| Formula | Space group | measured | Functional | Result |
|---|---|---|---|---|
| TiMnGe | Pnma | - | r²SCAN | density 6.42 g/cm^3; energy above the convex hull of competing phases 30 meV/atom; cohesion energy 4.48 eV/atom; DOS(E<sub>F</sub>) 0.22 per eV per atom |
| K2Ti3Sb2Te2 | P-3m1 | - | r²SCAN+rVV10 | density 4.49 g/cm^3; energy above the convex hull of competing phases 188 meV/atom; cohesion energy 3.71 eV/atom; DOS(E<sub>F</sub>) 0.37 per eV per atom |
| KNa2LaPd6B2 | P6/mmm | - | r²SCAN | density 6.57 g/cm^3; cohesion energy 4.07 eV/atom; DOS(E<sub>F</sub>) 0.365 per eV per atom |
| CaTiTeO<sub>6</sub> | P2<sub>1</sub> | - | r²SCAN | density 4.72 g/cm^3; cohesion energy 5.28 eV/atom |
| Sr<sub>3</sub>Mg<sub>2</sub>RuO<sub>3</sub> | P4/nmm | - | r²SCAN | density 5.00 g/cm^3; energy above the convex hull of competing phases 106 meV/atom; cohesion energy 4.55 eV/atom; DOS(E<sub>F</sub>) 0.12 per eV per atom |
| YTaN<sub>2</sub> | P6<sub>3</sub>/mmc | - | r²SCANh | density 10.32 g/cm^3; energy above the convex hull of competing phases 28 meV/atom |
| Hf<sub>18</sub>Si<sub>19</sub> | Pmma | - | r²SCAN | density 9.90 g/cm^3; energy above the convex hull of competing phases 32 meV/atom; cohesion energy 6.29 eV/atom; DOS(E<sub>F</sub>) 0.28 per eV per atom |
| K2H(CN) | R3m | - | r²SCAN+rVV10 | density 1.56 g/cm^3; energy above the convex hull of competing phases 100 meV/atom; cohesion energy 3.68 eV/atom |
| ScCoGe | Pnma | - | HSE | density 5.97 g/cm^3; energy above the convex hull of competing phases 52 meV/atom |
| NaNi34Zn23GaGe5 | Cmmm | - | r²SCAN | density 8.78 g/cm^3; energy above the convex hull of competing phases 54 meV/atom; cohesion energy 3.57 eV/atom; DOS(E<sub>F</sub>) 0.40 per eV per atom |
| NaTe<sub>2</sub> | Pnnm | - | r²SCAN+rVV10 | density 4.79 g/cm^3; cohesion energy 2.52 eV/atom; DOS(E<sub>F</sub>) 0.304 per eV per atom |
| Ca<sub>5</sub>Al<sub>2</sub>Si<sub>2</sub>N<sub>8</sub> | Pbcn | - | r²SCAN | density 3.21 g/cm^3; energy above the convex hull of competing phases -12 meV/atom; cohesion energy 5.26 eV/atom |
| NiRh<sub>2</sub>Bi<sub>6</sub> | Cm | - | r²SCAN | density 10.99 g/cm^3; energy above the convex hull of competing phases 60 meV/atom; cohesion energy 3.34 eV/atom; DOS(E<sub>F</sub>) 0.39 per eV per atom |
| potassium trichlorocuprate(I) | Pnma | - | r²SCAN+rVV10 | density 2.75 g/cm^3; energy above the convex hull of competing phases 0 meV/atom; cohesion energy 3.39 eV/atom |
| Bi<sub>2</sub>Pt<sub>3</sub>Te<sub>4</sub> | P-3m1 | - | r²SCAN+D4 | density 10.91 g/cm^3; energy above the convex hull of competing phases 9 meV/atom; DOS(E<sub>F</sub>) 0.35 per eV per atom |
| Ga7P7H3Cl3 | Cm | - | r²SCAN+rVV10 | density 3.44 g/cm^3; energy above the convex hull of competing phases 15 meV/atom; cohesion energy 3.45 eV/atom |
| Sc<sub>3</sub>TaC<sub>3</sub> | C2/m | - | r²SCAN+rVV10 | density 6.00 g/cm^3; energy above the convex hull of competing phases 5 meV/atom; cohesion energy 7.04 eV/atom; DOS(E<sub>F</sub>) 0.25 per eV per atom |
| B<sub>9</sub>C<sub>3</sub>N<sub>8</sub> | C2/m | - | r²SCAN | density 2.15 g/cm^3; energy above the convex hull of competing phases 52 meV/atom; cohesion energy 6.90 eV/atom |
| TaNi<sub>5</sub>PoSe | Cmmm | - | r²SCAN+rVV10 | density 9.81 g/cm^3; cohesion energy 5.01 eV/atom; DOS(E<sub>F</sub>) 0.471 per eV per atom |
| Nb<sub>2</sub>TeSe<sub>3</sub>I<sub>4</sub> | P-1 | - | r²SCAN+rVV10 | density 5.68 g/cm^3; cohesion energy 3.62 eV/atom |
| Ta<sub>13</sub>W<sub>6</sub>Pb | I4/mmm | - | r²SCAN+rVV10 | density 17.17 g/cm^3; energy above the convex hull of competing phases 36 meV/atom; cohesion energy 8.13 eV/atom; DOS(E<sub>F</sub>) 0.87 per eV per atom |
| TiV<sub>7</sub>C<sub>8</sub> | Fm-3m | - | r²SCAN | density 5.75 g/cm^3; energy above the convex hull of competing phases 63 meV/atom; cohesion energy 6.73 eV/atom; DOS(E<sub>F</sub>) 0.55 per eV per atom |
| thallium(I) tungstate | P-1 | Tl2WO4 (hexagonal): density = 7.854 g/cm³ | r²SCAN+rVV10 | density 8.39 g/cm^3; energy above the convex hull of competing phases -6 meV/atom; cohesion energy 5.23 eV/atom |
| V2O5 | P321 | V2O5 (orthorhombic, Pmmn): density = 3.36 g/cm³ | r²SCAN+D4 | density 2.41 g/cm^3; energy above the convex hull of competing phases 84 meV/atom |